Calculated properties

OFR2 predicts that MoO12RuSr4Ti2 [#139] (remark: doubtful: it includes the strain energy of another functional's geometry) has an energy of mixing ΔE_mix (reference states: Sr2TiRuO6 and Sr2TiMoO6, both in space group P4/mmm) of -44.46 meV/atom.